Calculated properties

When an O atom (bonded to 2 In, 1 Ga and 1 Zn; 3.19 Å from the defect) at an O vacancy (charge 0; the missing O was bonded to 1 Ga and 2 Zn; nearest metals Ga at 1.4 Å, Zn at 1.8 Å, Ga at 2.9 Å, Zn at 3.1 Å and Ga at 3.8 Å) in low-density a-InGaZnO4 model with ρ = 5.53 g·cm⁻³ is calculated with r²SCAN (remark: not checked against measurements; a learned potential made the glass; with the core hole its sign may differ), the O 1s BE shift (initial state only) vs. mean O BE of the defect-free film is 0.18 eV and the change in the atom's initial-state O 1s binding energy on introducing the defect is -0.05 eV.